Simulation summary

Task: estimate the vdW-DF-cx result for a neutral Ge-on-Hf antisite defect in GeHfO4 in Cmmm, orthorhombic (24-atom supercell, referenced to the pure elements) (remark: doubtful: it includes the strain energy of another functional's geometry).
Answer: defect formation energy 6.4 eV